monoclinic Cd6Te5S (space group Cm, #8); r2SCAN; ion-clamped dielectric constant (r²SCAN): 7.26
trigonal Ti9O2N4 (space group P-3c1, #165), (10-13) face; r2SCAN; electron work function: 3.19 eV
Ni2GaSi (space group P21/m); PBEsol; modulus of rigidity: 65 GPa; Young modulus: 171 GPa
rhombohedral Ni6Co6MnB (space group R-3, #148), (13-41) face; r2SCAN; E_surf: 2.15 J m⁻²